Computed values

P63/mmc Zr3Al3C5(0001) on Pmmn RuB2(001) was studied in r2SCAN+rVV10, where its work of separation equals 3.47 J/m², its shortest distance across equals 2.28 Å and its contact potential equals -0.797 eV. the NbSb₂(001)/MgSiAs₂(110) interface was studied in r2SCAN+rVV10 (remark: this method failed a lab check: work of separation), where its work of separation equals 1.84 J/m². the ZrPtGe(001)/Cu(111) interface was studied in r2SCAN+rVV10, where its work of separation equals 3.10 J/m², its shortest distance across equals 2.42 Å and its contact potential equals -0.383 eV. bilayer CdBr2 was studied in r2SCAN+rVV10, where its work of separation equals 0.188 J/m², its shear stiffness equals 9.92 GPa/nm and its gap between the layers' outermost nuclei equals 3.18 Å. Within r2SCAN+rVV10, the YGe₃(010)/Ni₃S₂(10-11) interface is found to have a work of separation of 2.58 J/m², a shortest distance across of 2.47 Å and a contact potential of -2.07 eV. Within r2SCAN+rVV10, the RbO(011)/SnO₂(100) interface is found to have a work of separation of 0.654 J/m², a shortest distance across of 2.74 Å and an interface dipole of -3.70 eV. Within r2SCAN+rVV10, the Sr₂Sn(100)/SnWO₄(010) interface is found to have a work of separation of 1.98 J/m², a shortest distance across of 2.43 Å and an interface dipole of -1.59 eV. the ErSb(100)/Ge(100) interface was studied in r2SCAN+rVV10 (remark: this method failed a lab check: work of separation), where its work of separation equals 1.24 J/m². Within r2SCAN+rVV10, the Sb(0001)/Ta-terminated Ta₂N(0001) (ε-Fe2N structure) interface is found to have a work of separation of 2.76 J/m², a work of adhesion (at most twice the metal's surface energy) of 0.601 J/m², a contact angle of 0 degrees and a spacing of 2.15 Å. P-3m1 ZrS2(0001) on P41212 MgAs4(100) was studied in r2SCAN+rVV10, where its work of separation equals 0.286 J/m², its shortest distance across equals 2.44 Å and its interface dipole equals 0.861 eV. the ScF₃(110)/SrTiO₃(100) interface, fit 3 was studied in r2SCAN+rVV10, where its work of separation equals 1.18 J/m², its shortest distance across equals 2.07 Å and its interface dipole equals 5.07 eV. Within r2SCAN+rVV10, Im-3m Li(110) on P63/mmc RhTe(10-11), fit 4 is found to have a work of separation of 1.44 J/m², a shortest distance across of 2.44 Å and a contact potential of -1.40 eV. Within r2SCAN+rVV10, the cubic BN(110)/CuBSe₂(101) interface is found to have a work of separation of 0.472 J/m², a shortest distance across of 2.00 Å and an interface dipole of -0.131 eV. Within r2SCAN+rVV10, the LaGaO₃(110)/MgPSe₃(0001) interface is found to have a work of separation of 0.285 J/m², a shortest distance across of 3.09 Å and an interface dipole of -0.0655 eV. Within r2SCAN+rVV10, the KSmS₂(10-14)/BaSnO₃(110) interface is found to have a work of separation of 0.856 J/m², a shortest distance across of 2.31 Å and an interface dipole of 0.0111 eV. Fddd RuGa2(010) on F-43m GaN(100) was studied in r2SCAN+rVV10, where its work of separation equals 3.38 J/m², its shortest distance across equals 1.97 Å and its interface dipole equals 1.64 eV.